{"formula": "Pd0.75Ni2.25B", "sg": "Pnma, no. 62", "case": "disordered solid solution", "xc": "r2SCAN", "mixing enthalpy ΔH_mix [meV per atom]": 66.3, "solid-solution interaction parameter W [eV per shared site]": 0.471, "theoretical density [g/cm^3]": 9.16, "deviation from Vegard's law, (V − V_Vegard)/V_Vegard [%]": 1.2}
{"formula": "huntite-type neodymium gallium borate", "case": "O vacancy, 18f (0.03, 0.22, 0.19), growth conditions giving the lowest defect formation energy", "xc": "r2SCAN with HSE06 band edges", "defect formation enthalpy with the Fermi energy at midgap [eV]": 1.88}
{"formula": "3R-MoS2", "sg": "R3m", "case": "F on S's site, site 3a at 0 0 0.42", "xc": "DD-RSH-CAM", "zero-phonon line (ZPL) for electron capture at q = +1 [eV]": 0.82, "structural relaxation energy after a defect of charge +1 captures an electron [eV]": 0.30, "mean energy of the phonons coupled to electron capture by a center of charge +1 [meV]": 16, "lower bound to the Huang-Rhys S factor for electron capture at a centre in charge state +1": 18.8, "classical CC-diagram barrier to nonradiative electron trapping by a defect of charge +1 [eV]": 0.23, "PL band maximum ħω_max for radiative capture of a CBM electron in charge state +1 [eV]": 0.52}
{"formula": "tetragonal Cu2MgSnTe4 (copper magnesium tin telluride)", "sg": "I-4, no. 82", "case": "(110) facet, Te-terminated, with CuMg beneath, from the bulk band edges", "xc": "HSE06", "electron affinity (EA) [eV]": 5.0}
{"formula": "orthorhombic magnesium tellurite molybdate", "sg": "P21212, no. 18", "xc": "r2SCAN+rVV10", "exfoliation energy per unit area [meV Å⁻²]": 32.3, "per-atom exfoliation energy [meV per atom]": 47, "monolayer ionization potential [eV]": 8.20}
{"formula": "cubic K2AgSb3O9", "sg": "Pn-3, no. 201", "case": "K vacancy, at the allowed chemical potentials that minimize its formation energy", "xc": "r2SCAN with HSE06 band edges", "remark": "further charges may be stable", "E_f(q = 0, EF = E_VBM) [eV]": 0.75, "E_f(q = -1, EF = E_VBM) [eV]": 2.01}
{"formula": "monoclinic hafnium(IV) oxide", "case": "complex formed by a Ca substitutional on Hf and a Lu substitutional on Hf", "xc": "HSE06", "remark": "the host may rearrange around Ca_Hf–Lu_Hf(-1)", "metastable trap level Et − Ev (-/2-) [eV]": 2.03, "metastable trap depth Ec − Et (-/2-) [eV]": 3.66}
{"formula": "NaH2PO2", "sg": "C2/m", "xc": "r2SCAN+rVV10", "calculated monolayer band gap [eV]": 5.87}